Calculated properties

HSE06, as a correction to r2SCAN+rVV10 predicts that the (010) surface of Ca3PbS4 in Pmmm (remark: from the mean of two faces 0.5 eV apart) has an IP (HSE06, most stable facet) of 4.49 eV and an EA (HSE06) of 1.91 eV.
HSE06, as a correction to r2SCAN+rVV10 gives the (001) surface of Bi8S9Se3 in P-1 an IP (HSE06, most stable facet) of 5.83 eV and an EA (HSE06) of 4.19 eV.
HSE06, as a correction to r2SCAN+rVV10 gives the (001) surface of Ru2S3Se in P2_1 an IP (HSE06, most stable facet) of 5.78 eV and an EA (HSE06) of 4.32 eV.
HSE06, as a correction to r2SCAN+rVV10 predicts that the (001) surface of cesium tellurate in Pnma has an IP (HSE06, most stable facet) of 6.68 eV and an EA (HSE06) of 1.61 eV.
HSE06, as a correction to r2SCAN+rVV10 gives the (100) surface of molybdenum oxytrifluoride in Cmcm (remark: the crystal distorts in a learned potential) an IP (HSE06, most stable facet) of 7.58 eV and an EA (HSE06) of 6.70 eV.
HSE06, as a correction to r2SCAN+rVV10 predicts that the (11-1) surface of Cd2Se3TeZn2 in C2 has an IP (HSE06, most stable facet) of 6.02 eV and an EA (HSE06) of 4.17 eV.
HSE06, as a correction to r2SCAN+rVV10 gives the (001) surface of S9Sb8Te3 in P-1 an IP (HSE06, most stable facet) of 5.26 eV and an EA (HSE06) of 3.91 eV.
HSE06, as a correction to r2SCAN+rVV10 predicts that the (011) surface of GeO6Te2 in P2_1/c has an IP (HSE06, most stable facet) of 7.36 eV and an EA (HSE06) of 2.08 eV.
HSE06, as a correction to r2SCAN+rVV10 gives the (111) surface of zincospiroffite (O8Te3Zn2) an IP (HSE06, most stable facet) of 6.98 eV and an EA (HSE06) of 2.19 eV.
HSE06, as a correction to r2SCAN+rVV10 gives the (111) surface of tin(II) oxide carbodiimide in Pccn (remark: about 0.3 eV more on a face of like energy) an IP (HSE06, most stable facet) of 4.94 eV and an EA (HSE06) of 3.23 eV.
HSE06, as a correction to r2SCAN+rVV10 predicts that the (010) surface of BeCdS2 in Pna2_1 has an IP (HSE06, most stable facet) of 6.79 eV and an EA (HSE06) of 3.05 eV.
HSE06, as a correction to r2SCAN+rVV10 gives the (100) surface of Li2GeO3 in Cmc21 an IP (HSE06, most stable facet) of 7.34 eV and an EA (HSE06) of 1.50 eV.
HSE06, with the vacuum from r2SCAN predicts that the (001) surface of Ba3Er2I2O5 in I4/mmm (remark: 4f levels left out) has an IP (HSE06, most stable facet) of 7.14 eV and an EA (HSE06) of 2.12 eV.
HSE06, as a correction to r2SCAN+rVV10 gives the (001) surface of SrPbO2 in P21/m an IP (HSE06, most stable facet) of 5.36 eV and an EA (HSE06) of 2.20 eV.
HSE06, as a correction to r2SCAN+rVV10 gives the (001) surface of Ca4N2S in Pnma an IP (HSE06, most stable facet) of 2.85 eV and an EA (HSE06) of -0.16 eV.
HSE06, as a correction to r2SCAN+rVV10 predicts that the (001) surface of Cd2Hg2MgTe5 in I-4m2 has an IP (HSE06, most stable facet) of 5.25 eV and an EA (HSE06) of 4.09 eV.
HSE06, as a correction to r2SCAN+rVV10 predicts that the (010) surface of CuInS3Sn in Cmc2_1 has an IP (HSE06, most stable facet) of 4.92 eV and an EA (HSE06) of 3.49 eV.
HSE06, as a correction to r2SCAN+rVV10 gives the (001) surface of AgAl3As2Se2 in P-4m2 an IP (HSE06, most stable facet) of 5.31 eV and an EA (HSE06) of 3.14 eV.
HSE06, as a correction to r2SCAN+rVV10 predicts that the (0001) surface of BiSSbTe2 in R3m (remark: from the mean of two unlike faces) has an IP (HSE06, most stable facet) of 4.64 eV and an EA (HSE06) of 4.26 eV.
HSE06, as a correction to r2SCAN+rVV10 gives the (100) surface of MgS3Zn2 in Cmc2_1 an IP (HSE06, most stable facet) of 7.09 eV and an EA (HSE06) of 3.20 eV.
HSE06, as a correction to r2SCAN+rVV10 gives the (001) surface of AsSbSe3 in Pnma an IP (HSE06, most stable facet) of 5.23 eV and an EA (HSE06) of 4.37 eV.
HSE06, as a correction to r2SCAN+rVV10 gives the (100) surface of GeS4Sr3 in Pmn2_1 (remark: from the mean of two faces 1.2 eV apart) an IP (HSE06, most stable facet) of 4.33 eV and an EA (HSE06) of 1.56 eV.
HSE06, as a correction to r2SCAN+rVV10 gives the (312) surface of CdS5Zn4 in I-4 an IP (HSE06, most stable facet) of 6.74 eV and an EA (HSE06) of 3.61 eV.
HSE06, as a correction to r2SCAN+rVV10 gives the (0001) surface of Ge3N4 in P31c (remark: about 0.3 eV less on a face of like energy) an IP (HSE06, most stable facet) of 7.51 eV and an EA (HSE06) of 3.65 eV.